Simulation summary

At the harmonic transition-state theory on r²SCAN+rVV10//rev-vdW-DF2 level, the reaction Ti(CH<sub>3</sub>)* → Ti* + CH<sub>3</sub>* on N/Ti-terminated TiN(100) (remark: the same calculation in rev-vdW-DF2 missed its lab check on barriers) shows a log10 of the forward rate constant in s⁻¹ at 200 °C of -0.1, a log10 of the forward rate constant in s⁻¹ at 300 °C of 2.3, a log10 of the forward rate constant in s⁻¹ at 400 °C of 3.9 and a log10 of the backward rate constant in site⁻¹ s⁻¹ at 300 °C and unit coverages of 11.7.

At the r²SCAN on r²SCAN+rVV10 geometries level, a free-standing (001) film of 4 cation layers cut from brookite (Pbca) TiO2 (indexed on a 9.2 × 5.4 × 5.1 Å cell, bare) (remark: not checked against measurements; these methods wrongly put other TiO2 phases below rutile) shows a ΔE vs. bulk rutile (P42/mnm) of 428.4 meV per cation and a bulk energy of the corresponding polymorph with respect to rutile (P42/mnm) of -28.7 meV per cation.

At the PBEsol on rescaled r²SCAN geometries level, a free-standing (001) nanofilm (thickness 0.56 nm) of NiSi in #62 (8 atomic layers, both faces Si-terminated and cut 0.59 Å above the next Ni layer) (remark: this method missed its lab check on elements' work functions) shows a work function of 4.34 eV.

According to r2SCAN, an interstitial C impurity at the (1 -4 0)/(-10 -2 7) asymmetric Σ51 boundary, 48.9°, in bcc Mo (site ranked 3 of 123 from the most stable by a learned potential, 0.81 solute atoms per nm²) has a smallest distance between an carbon atom and any molybdenum atom of 2.07 angstrom, a net atomic charge of the C solute from Bader analysis of -1.53 e and an atomic volume of the C solute (Voronoi) of 10.6 Å3.

According to harmonic transition-state theory on r²SCAN+rVV10//rev-vdW-DF2, the reaction SiClI3* → SiI3* + Cl* on Si-terminated NiSi2(111) (remark: the same calculation in rev-vdW-DF2 missed its lab check on barriers; a lower path, on which other bonds change too, may exist) has a log10 of the forward rate constant in s⁻¹ at 200 °C of 3.1, a log10 of the forward rate constant in s⁻¹ at 300 °C of 4.9, a log10 of the forward rate constant in s⁻¹ at 400 °C of 6.2, a log10 of the backward rate constant in site⁻¹ s⁻¹ at 300 °C and unit coverages of -7.3 and a log₁₀ of the surface reaction probability per collision from the gas phase at 300 °C of -6.8.

At the PBEsol level, the Sn<sub>In</sub> defect in c-In<sub>2</sub>O<sub>3</sub> (S6-symmetric In site, charge +1) shows an on-site force constant of Sn along the softest direction of 16.2 eV/Å², an on-site IFC of Sn (intermediate axis) of 25.1 eV/Å² and a largest eigenvalue of the on-site force-constant matrix of Sn of 25.1 eV/Å².

According to PBE0-D3(BJ)//ωB97X-D3(BJ), the gas-phase dissociative electron attachment e⁻ + SiH2I → SiH2⁻ + I (remark: not checked against measurements) has a 0 K thermochemical threshold energy of 1.29 eV.

According to ωB97M-V//ωB97X-D3(BJ), the gas-phase dissociation GaMe(SiMe3)⁻ → GaMe + SiMe3⁻ (remark: not checked against measurements) has a dissociation energy at 0 K of 1.40 eV.

At the LAK on r²SCAN geometries level, an H atom (neighbours Zn at 1.68 Å (which has 3 O), Zn at 1.70 Å (3 O); nearest O at 2.22 and 2.37 Å; H at 2.27 Å) at an O vacancy holding two H (charge +1; as two H on metals; the missing O was bonded to 1 In and 3 Zn; nearest metals Zn at 1.8 Å, Zn at 1.9 Å, Zn at 2.1 Å, In at 2.6 Å and Ga at 3.2 Å) in a-InGaZnO (In:Ga:Zn = 1:1:4) (remark: a learned potential made the glass; this form is never the stable one in HSE06) shows a N<sub>s</sub>↑ − N<sub>s</sub>↓ in the atom's PAW sphere of 0.140 electrons.

According to r²SCAN+rVV10, the reaction C2H5S* → C2H4 + S* + H* at a full inhibitor layer of ethanethiol (bound by EtSH + OH* → C2H5S* + H2O; 4.5 per nm²) on a-Al<sub>2</sub>O<sub>3</sub> with an OH site density of 7.2 sites/nm² (1.11 nm² cell) (remark: one patch of a glass that a learned potential made; the slab has a lower form) has a d_H-O (new bond, product state) of 0.97 angstrom.

According to r²SCAN on HSE06 geometries, the Co<sub>Hf</sub> defect in baddeleyite-type HfO<sub>2</sub> (charge +2, spin 3/2, about C1 symmetry, nucleus: O with 1 Co at 1.93 Å and 3 Hf at 2.22 to 2.67 Å, 1.93 Å from the atom with the most spin) (remark: a lower, rearranged state exists; the ground state is unsure) has a ¹⁷O quadrupole coupling constant of -4.03 MHz and a Voronoi atomic spin population ρ of 0.176 electrons.

According to ωB97M-V//r²SCAN+rVV10, the reaction Y* + Hacac(g) → Y(acac)* + H* (on O) at a top Y atom (originally bonded to 5 O) on bare bixbyite Y<sub>2</sub>O<sub>3</sub>(111) surface (1.94 nm² cell) (remark: not checked against measurements; a state may be metastable) has a ΔE<sub>uptake</sub> of the ligand of -3.45 eV.

At the r²SCAN on r²SCAN+rVV10 geometries level, a surface O atom (bonded to 2 Zn, and to Cl of the adsorbate; 0.9 Å below the adsorbate-free surface's top heavy atom) beside reacted Cl2 (split into Cl (on Zn) and Cl (on O and Zn)) on pristine am-InGaZnO<sub>4</sub> surface (coverage 0.86 per nm²) (remark: one small patch, and a learned potential made the glass; other products may be lower) shows a Bader effective charge of oxygen in the ground state of -0.84 e.

At the r²SCAN-D4//ωB97X-D3(BJ) level, gaseous ZnMe(CF3) (name: methyl(trifluoromethyl)zinc) (remark: not checked against measurements) shows a first adiabatic ionization energy of 9.43 eV, an EA_ad of 0.23 eV and a vertical photodetachment energy of the anion of 1.23 eV.

At the PBEsol level, barium-doped HfO<sub>2</sub>, antipolar orthorhombic phase (Pbca), 3.12% of cation sites doped, 1.56% of oxygen sites vacant as compensation (clamped to the polar phase's (111) plane at -1% biaxial strain, in its own lowest orientation, one quasi-random Hf31BaO63 cell) (remark: not checked against measurements) shows a pseudocubic lattice parameter, shortest axis of 4.988 angstrom, an intermediate-length cell edge in the pseudocubic setting of 5.062 angstrom and a max(a<sub>pc</sub>, b<sub>pc</sub>, c<sub>pc</sub>) of 5.224 angstrom.

At the r²SCAN + transition-state theory with a kT/h prefactor level, a regular O atom near the interface of amorphous Al2O3 on ZnO(11-20) (2.3 Å into the amorphous Al2O3 from interface 2, total charge +1, reaction: O-H → H on another O, sought towards the channel's middle) (remark: one path at one site in one model; an end point may not be fully relaxed; not checked against measurements) shows an order of magnitude, log10(k/s⁻¹), of the forward rate with zero-point vibrational energy correction at 125 °C of 6.9, an order of magnitude, log10(k/s⁻¹), of the forward rate with zero-point vibrational energy correction at 400 °C of 9.6, a log10 of the reverse-reaction rate per second with zero-point vibrational energy correction, 125 °C of 4.6 and a log10 of the reverse-reaction rate per second with zero-point vibrational energy correction, 400 °C of 8.2.

According to PBE0-D3(BJ) on r²SCAN+rVV10 geometries, the reaction Si-H + H2O → Si-OH + H2 of one molecule with one Si-H bond in a-SiCN:H with 39 at.% H (modeled as Si<sub>36</sub>N<sub>22</sub>C<sub>28</sub>H<sub>54</sub>) (mean over 3 typical bonds) (remark: the same calculation in r2SCAN+rVV10 missed its lab check on reaction energies; the glass is a bond-switching model) has a reaction energy (relative to the gas-phase molecule and pristine glass, by-product in the gas phase, negative if exothermic) of -0.89 eV.

At the HSE06 ΔSCF on r²SCAN geometries level, a hydroxyl's O at interstitial H (charge -1; with two electrons trapped on metals) in amorphous indium zinc oxide with an atomic In:Zn ratio of 1:1 (remark: a learned potential made the glass; most sites may ionize in a larger cell; some sites aren't minima in HSE06; most sites include a lasting rearrangement of the glass; most sites are probably less stable than at charge +1) shows a dispersion (1 s.d.) of oxygen 1s core-level shifts among 16 sites of 0.51 eV.

At the r2SCAN level, an O atom (bonded to 1 Ga and 2 Zn at 1.79 to 2.00 Å) in a-InGaZnO (In:Ga:Zn = 1:3:6) (defect-free, quenched sample 2) (remark: such values missed their lab check; a learned potential made the glass) shows a C_Q(¹⁷O) of 4.95 MHz and an electric field gradient asymmetry parameter of 0.61.

According to r2SCAN, Ru(11-20) surface in #194 (16.2 Å slab, relaxed in the 1×1 cell, cut between atomic planes 1.35 Å apart, for the outermost Ru atom) (remark: r2SCAN probably overstates the clean faces' magnetism) has an outward relaxation relative to the bulk-terminated position of -0.09 angstrom, a lateral displacement relative to the bulk-terminated position of 0.00 angstrom, a net Bader charge of -0.02 e, a shortest Ru-Ru interatomic distance of 2.6 angstrom and an on-site magnetic moment m of 0.98 μ_B.

At the r²SCAN+rVV10 level, cation-deficient wurtzite AlN with 6.25% of cation sites vacant to compensate Hf on 18.8% of cation sites (stress-free, one quasi-random Al36Hf9N48 cell, uniform polarization reversal through the layered hexagonal structure) shows a mean anion shift relative to the cation sublattice of 1.029 angstrom and a path-averaged dynamical charge of the anion of -2.98 e.

According to HSE06, Fe_S in free-standing monolayer 2H-WS<sub>2</sub> (remark: such sites, shapes and spins missed their lab check) has a Fe–W bond length to the nearest neighbor (q = -1) of 2.61 angstrom and a Q<sub>B</sub>(Fe) at q = -1 of 0.47 e.

According to r²SCAN+rVV10//rev-vdW-DF2, the reaction (Cp)* → CHCHCHCHCH* on Rh(111) precovered with 9.9 O per nm² (1.01 nm² cell) (remark: not checked against measurements; the layer rearranges into a higher form than its reference, and a lower one may exist; the search may have missed a lower arrangement of the layer; the slab's lower magnetic state isn't used) has an energy change of the surface reaction, each species adsorbed on its own of 1.48 eV.

At the rev-vdW-DF2 level, boron incorporated at one Si lattice site 4.4 Å beneath the Si-terminated (112) surface of MoSi<sub>2</sub> (tetragonal) (remark: this method missed its lab check on pure metals) shows a substitutional incorporation energy (B source: gaseous BH<sub>3</sub> minus 3/2 H<sub>2</sub>, Si sink: crystalline Si) of 0.70 eV.

According to HSE06, Ca-Ta co-doped wurtzite AlN with 8.33% Ca and 4.17% Ta on the cation sites (stress-free, one quasi-random Al42Ca4Ta2N48 cell, single domain) (remark: not checked against measurements) has a C11 of 341 GPa, a C12 of 135 GPa, a C13 of 118 GPa, a C33 of 299 GPa and a C44 of 105 GPa.

According to r²SCAN-D4//ωB97X-D3(BJ), the gas-phase dissociative ionization e⁻ + GeMe3(NMe2) → GeMe2(NMe2)⁺ + CH3 + 2 e⁻ (remark: not checked against measurements) has a 0 K thermochemical threshold energy of 8.75 eV.

At the DD-PBE0 level, an O vacancy in amorphous In-Zn oxide (In:Zn = 1:5) (Fermi level at the conduction band minimum, against ½O2) (remark: a learned potential made the glass; not checked against measurements) shows a std. dev. over samples of E<sub>f</sub> at the most stable site, charge +2 of 0.24 eV and a std. dev. over samples of E<sub>f</sub> at the most stable site, charge 0 of 0.23 eV.

According to rev-vdW-DF2, HCOOH* dissociation into HCO* and OH* on F-precovered Ir(111) (11.6 F/nm²) (1.03 nm² cell) has a C–O distance in the transition state, breaking bond of 1.99 angstrom, a rigid-slab imaginary frequency at the first-order saddle point, given as a positive number of 301 cm^-1, a net Bader charge of the adsorbate at the transition state of -0.26 e and a ZPE correction to E<sub>a</sub>,fwd of -0.08 eV.

At the ωB97M-V//ωB97X-D3(BJ) level, the reaction IrH<sub>2</sub>F⁺(g) → IrH<sub>2</sub>(g) + F⁺(g) (remark: not checked against measurements) shows a dissociation energy at 0 K of 12.01 eV.

According to r²SCAN+rVV10//rev-vdW-DF2, the reaction Ta(N(CH3)2)2* → Ta(CH3NCH2)(N(CH3)2)* + H* on Al-terminated Al3Ta(110) (remark: this method puts whole depositions too far uphill) has an energy change of the surface reaction, each species adsorbed on its own of -0.01 eV.

At the transition-state theory on r²SCAN+rVV10 (no better than guessing on published processes) level, the initial uptake of tetrakis(dimethylamido)molybdenum after the inhibitor (dimethylamino)trimethylsilane (100 Pa; a full layer wherever it stays) on bare W(110) versus amorphous Si3N4 with 4.3 NH2 and 4.3 NH per nm² (precursor at 10 Pa) (remark: this method missed its lab check on sticking probabilities; first steps on ideal surfaces, not a film's selectivity; one patch of a glass that a learned potential made; the reference surface relaxed to a lower form; the slab has a lower form; this approach missed its lab check on selectivity; uptake on W(110) may be too high) shows a base-10 logarithm of the uptake rate on W(110) relative to Si<sub>3</sub>N<sub>4</sub> at 150 °C of -14.2, a base-10 logarithm of the uptake rate on W(110) relative to Si<sub>3</sub>N<sub>4</sub> at 250 °C of -12.1 and a base-10 logarithm of the uptake rate on W(110) relative to Si<sub>3</sub>N<sub>4</sub> at 350 °C of -10.7.

According to r2SCAN, an O atom (bonded to 3 In and 1 Zn; 3.90 Å from the defect) at interstitial H (charge -1; as a hydroxyl; nearest metals Zn at 2.4 Å, In at 2.4 Å, In at 2.8 Å, Zn at 3.0 Å and In at 3.0 Å) in amorphous In-Zn oxide (In:Zn = 1:2) (remark: such values missed their lab check; a learned potential made the glass; it may ionize in a larger cell; metals trap two of the electrons, and in HSE06 such forms are almost never as stable as charge +1) has a C_Q(¹⁷O) of -2.61 MHz and an electric field gradient asymmetry parameter of 0.36.